Calculated properties

AsCsKNa [P-3m1, trigonal] by LDA -> ΔE_f -0.4 eV atom⁻¹
SSe3Tl2Y2 [P3m1, trigonal] by MS2 (remark: doubtful: it includes the strain energy of another functional's geometry) -> ΔE_f -1.5 eV atom⁻¹
In2Na2Se3Te [C2, monoclinic] by GGA-PBEsol -> ΔE_f -0.7 eV atom⁻¹
HfO8Zr3 [I-42m, tetragonal] by LDA (remark: doubtful: it includes the strain energy of another functional's geometry) -> ΔE_f -3.9 eV atom⁻¹
SnPtMo2S8 [P-6m2] by HSE06+D3(BJ) -> ΔE_f -0.5 eV atom⁻¹
Li4OI2 [I4/mmm] by AM05 -> ΔE_f -1.5 eV atom⁻¹
Cr8GaMg [P-1, triclinic] by WC (remark: doubtful: it includes the strain energy of another functional's geometry) -> ΔE_f 0.2 eV atom⁻¹
Ca4ZnO5 [I4] by HSE -> ΔE_f -2.6 eV atom⁻¹
AlAs3Ga2InSb [Amm2, orthorhombic] by OFR2 -> ΔE_f -0.3 eV atom⁻¹
Cd3Hg3S4Se2 [Cm, monoclinic] by PET-MAD-S 1.6 (machine-learned potential) -> ΔE_f -0.5 eV atom⁻¹
BaF2Sr [R-3m, rhombohedral] by GGA-PBEsol -> ΔE_f -2.9 eV atom⁻¹
Ga2InSb2 [P-3m1, trigonal] by LDA -> ΔE_f 0.0 eV atom⁻¹
AuCuIn2 [Amm2, orthorhombic] by LDA (remark: doubtful: it includes the strain energy of another functional's geometry) -> ΔE_f 0.0 eV atom⁻¹
Hg5Se5SnTe [P3m1, trigonal] by r²SCAN -> ΔE_f -0.2 eV atom⁻¹
Nb2Se4Te2Zr [P3m1, trigonal] by rVV10 -> ΔE_f -0.8 eV atom⁻¹
In2GaBBi2Sb2 [Pmm2] by HSE -> ΔE_f 0.2 eV atom⁻¹